Q: What does r2SCAN ΔSCF on r2SCAN+rVV10 geometries give for a C atom (in C2F2; bonded to C and F, and to Si of the surface) of reacted hexafluorobutadiene (split into C2F3 (on N and Si), C2F2 (on N and Si) and F (on Si)) on bare (0001)-oriented β-Si₃N₄ surface (adsorbate coverage of 0.67 per nm²) (remark: its lab check passed, but had no case like this; the surface is metastable, as it has a lower form; other products may be lower)?
A: The core-level C 1s binding energy (from the vacuum level of the adsorbate-free surface, calibrated to one measured line) is 291.33 eV.

Task: estimate the PBEsol ΔSCF on r2SCAN+rVV10 geometries result for a C atom (in C2H4; bonded to 2 H and C, and to Rh of the surface; one of 2 alike) of the adsorbed product of the step Et* → CH2=CH2* + H* (earlier: Et is adsorbed alone) on clean (111) surface of rhodium (adsorbate coverage of 1.01 per nm²) (remark: the product may have lower forms).
Answer: core-level C 1s binding energy (from the Fermi level, calibrated to one measured line) 283.77 eV

Task: estimate the RPBE ΔSCF on r2SCAN+rVV10 geometries result for a C atom (in C2H6N; bonded to 3 H and N; one of 2 alike) of the adsorbed product of the step SiMe3* → SiMe2* + Me* (earlier: SiMe3(NMe2) dissociates at its bond to NMe2) on clean (111) surface of platinum (adsorbate coverage of 0.94 per nm²) (remark: its lab check passed, but had no case like this; the program warned about the relaxation's electronic state; the product may have lower forms).
Answer: core-level C 1s binding energy (from the Fermi level, calibrated to one measured line) 284.85 eV

Q: What does HSE06 ΔSCF on r2SCAN+rVV10 geometries give for a C atom (in C8H26N4Zr; bonded to 3 H and N; one of 8 alike) of reacted Zr(NMe2)4 (turned into C8H26N4Zr (with H2 from the slab, on O)) on hydroxylated anatase TiO₂(001) at a terminal OH coverage of 4.7 nm⁻² (adsorbate coverage of 0.78 per nm²) (remark: its lab check passed, but had no case like this; the real surface's full reconstruction is left out; other products may be lower)?
A: The core-level C 1s binding energy (from the vacuum level of the adsorbate-free surface, calibrated to one measured line) is 291.25 eV.

Task: estimate the PBEsol ΔSCF on r2SCAN+rVV10 geometries result for a C atom (in C5H2F6O2; bonded to O and 2 C, and to Ge of the surface) of reacted hexafluoroacetylacetone (enol) (inserted into a surface Ge-Si bond) on dimerized (100) face of Si₀.₅Ge₀.₅, each dimer carrying OH on its silicon atom and H on its germanium atom, with the OH groups zigzagging from side to side along the row (adsorbate coverage of 0.82 per nm²) (remark: its lab check passed, but had no case like this; one random arrangement of the alloy; other products may be lower).
Answer: core-level C 1s binding energy (from the vacuum level of the adsorbate-free surface, calibrated to one measured line) 291.16 eV

Q: What does HSE06 ΔSCF on r2SCAN+rVV10 geometries give for a C atom (bonded to H and 2 C; one of 5 alike) of intact adsorbed aniline on fluorinated (001) surface of monoclinic HfO₂ with a bridging F coverage of 7.6 nm⁻² (adsorbate coverage of 0.95 per nm²) (remark: its lab check passed, but had no case like this; one of several forms of this termination; the surface is metastable, as it has a lower form)?
A: The core-level C 1s binding energy (from the vacuum level of the adsorbate-free surface, calibrated to one measured line) is 290.22 eV.

Q: What does r2SCAN ΔSCF on r2SCAN+rVV10 geometries give for a C atom (in C2H6Ga; bonded to 3 H and Ga; one of 2 alike) of reacted GaMe3 (split into C2H6Ga (on As) and CH3 (on Ga)) on bare In0.5Ga0.5As(110) (coverage 0.69 per nm²) (remark: its lab check passed, but had no case like this; the alloy is an ordered stand-in; other products may be lower)?
A: The core-level C 1s binding energy (from the vacuum level of the adsorbate-free surface, calibrated to one measured line) is 288.70 eV.

Task: estimate the PBEsol ΔSCF on r2SCAN+rVV10 geometries result for a C atom (in C4H10AlO; bonded to 3 H and C; one of 2 alike) of the adsorbed product of the step O-H* + AlMe2(OiPr) → O-AlMe(OiPr)* + CH4 on hydroxylated β-Ga2O3(010), with 5.8 terminal OH and 5.8 bridging OH per nm² (coverage 0.73 per nm²) (remark: its lab check passed, but had no case like this; the product may have lower forms).
Answer: core-level C 1s binding energy (from the vacuum level of the adsorbate-free surface, calibrated to one measured line) 289.67 eV

Q: What does r2SCAN ΔSCF on r2SCAN+rVV10 geometries give for a C atom (bonded to 3 H and Si; one of 3 alike) of intact adsorbed SiMe3Cl on bare a-Al₂O₃ surface (adsorbate coverage of 0.90 per nm²) (remark: its lab check passed, but had no case like this; one small patch, and a learned potential made the glass; at best metastable, as a reacted form is lower)?
A: The core-level C 1s binding energy (from the vacuum level of the adsorbate-free surface, calibrated to one measured line) is 290.34 eV.

Task: estimate the HSE06 ΔSCF on r2SCAN+rVV10 geometries result for a C atom (bonded to 2 H, C and S) of intact adsorbed BuSH on p(2×2) asymmetric-dimer reconstruction of clean Ge(100) (adsorbate coverage of 0.78 per nm²) (remark: its lab check passed, but had no case like this; less sure, as electrons probably drifted into a level that the hole pulls down).
Answer: core-level C 1s binding energy (from the vacuum level of the adsorbate-free surface, calibrated to one measured line) 290.41 eV

Q: What does r2SCAN ΔSCF on r2SCAN+rVV10 geometries give for a C atom (bonded to 2 O, and to N and 2 Ta of the surface) of intact adsorbed CO2 on bare cubic TaN(100), distorted (coverage 0.65 per nm²) (remark: its lab check passed, but had no case like this; the thin slab distorts; the surface is metastable, as it has a lower form; the slab is probably too thin, so it may be 0.4 eV off; a bond of the surface opens)?
A: The core-level C 1s binding energy (from the Fermi level, calibrated to one measured line) is 287.01 eV.

Task: estimate the PBEsol ΔSCF on r2SCAN+rVV10 geometries result for a C atom (bonded to H, O and 2 C) of intact adsorbed iPrOH on clean (111) surface of aluminum (adsorbate coverage of 0.91 per nm²) (remark: its lab check passed, but had no case like this; the hole is probably overscreened in this small cell).
Answer: core-level C 1s binding energy (from the Fermi level, calibrated to one measured line) 287.36 eV

Q: What does r2SCAN ΔSCF on r2SCAN+rVV10 geometries give for a C atom (in C5O5W; bonded to O and W, and to Cu of the surface; one of 4 alike) of reacted W(CO)6 (split into C5O5W (on Cu) and CO (on Cu)) on clean (100) surface of copper (adsorbate coverage of 0.99 per nm²) (remark: its lab check passed, but had no case like this; other products may be lower)?
A: The core-level C 1s binding energy (from the Fermi level, calibrated to one measured line) is 285.98 eV.

Task: estimate the PBEsol ΔSCF on r2SCAN+rVV10 geometries result for a C atom (in C2H5; bonded to 3 H and C) of the adsorbed product of the step ZnEt2 → ZnEt* + Et* on bare InP(110) surface (adsorbate coverage of 0.68 per nm²) (remark: its lab check passed, but had no case like this; the product may have lower forms).
Answer: core-level C 1s binding energy (from the vacuum level of the adsorbate-free surface, calibrated to one measured line) 289.23 eV

Q: What does HSE06 ΔSCF on r2SCAN+rVV10 geometries give for a C atom (in C5H7O2; bonded to H and 2 C) of reacted acetylacetone (enol) (split into C5H7O2 (on Zr) and H (on O)) on hydroxylated monoclinic ZrO2(001), with 7.5 bridging OH per nm² (coverage 0.93 per nm²) (remark: its lab check passed, but had no case like this; other products may be lower)?
A: The core-level C 1s binding energy (from the vacuum level of the adsorbate-free surface, calibrated to one measured line) is 288.98 eV.

Task: estimate the r2SCAN ΔSCF on r2SCAN+rVV10 geometries result for a C atom (in C6H18N3Ti; bonded to 2 H, N and C; one of 2 alike) of the adsorbed product of the step N-Ti(NEtMe)3* + NH3 → N-Ti(NH2)(NEtMe)2* + HNEtMe (earlier: Ti(NEtMe)4 binds at N-H and loses NEtMe as HNEtMe) on NH/TiN(111) (1 ML, bulk-continuation N sites) (adsorbate coverage of 1.08 per nm²) (remark: its lab check passed, but had no case like this; an idealized termination; the product may have lower forms; the hole is probably overscreened in this small cell).
Answer: core-level C 1s binding energy (from the Fermi level, calibrated to one measured line) 286.20 eV